Simulation summary

formula, symmetry, system, method, result
klockmannite copper(II) selenide, -, biaxially strained by +2.4% in the (0001) plane, PBEsol, calculated energy band gap 0.0 eV
Zr2GeO6, P-3m1, -, rigid-ion Morse (force field), K0 290 GPa
AlB2-type HfB2, P6/mmm, +3% uniaxial strain along [0001], r2SCAN, density of states N(E) averaged over approximately EF ± 0.2 eV 0.091 states/eV per atom; total energy per atom referenced to zero strain 10.51 meV per atom; uniaxial stress (tension positive) 11.97 GPa
In2AlAs3, "I-4m2, #119", "-3% [110] uniaxial strain, lateral dimensions fixed", r2SCAN, ⟨dNN⟩ 2.530 Å; shortest Al–X distance (X in the first shell) 2.462 Å; largest Al–ligand distance in the first coordination shell 2.462 Å